Computed values

- MnFePtPd [No. 65], -2% biaxial strain in the (001) plane: DFT (PBEsol) unit-cell edge length a 7.497 angstrom, b lattice parameter 10.36 angstrom, c-axis lattice parameter 2.765 angstrom, crystal density 12.75 g/cm³, average nearest-neighbor distance ⟨d_NN⟩ 2.558 angstrom, minimum first-shell distance around Mn 2.591 angstrom
- TaCoAl [No. 65], at 3 GPa: DFT (PBEsol) unit-cell edge length a 3.779 angstrom, b lattice parameter 11.84 angstrom, c-axis lattice parameter 3.679 angstrom, crystal density 10.77 g/cm³, average nearest-neighbor distance ⟨d_NN⟩ 2.637 angstrom, minimum first-shell distance around Al 2.637 angstrom
- Ge2Bi2Te5 [No. 8], +2% biaxial strain in the (100) plane: DFT (PBE) unit-cell edge length a 13.97 angstrom, b lattice parameter 6.338 angstrom, c-axis lattice parameter 9.954 angstrom, crystal density 6.368 g/cm³, average nearest-neighbor distance ⟨d_NN⟩ 2.877 angstrom, minimum first-shell distance around Te 2.741 angstrom [experimental value: unstrained Ge2Bi2Te5 (trigonal, P-3m1): density 7.28 g/cm³ (87 K, from X-ray cell)]
- Zr3Si3P8 [No. 174]: DFT (PBEsol) unit-cell edge length a 9.224 angstrom, c-axis lattice parameter 3.556 angstrom, crystal density 3.839 g/cm³, average nearest-neighbor distance ⟨d_NN⟩ 2.358 angstrom, minimum first-shell distance around P 2.222 angstrom, maximum distance from P to its first-shell neighbors 2.781 angstrom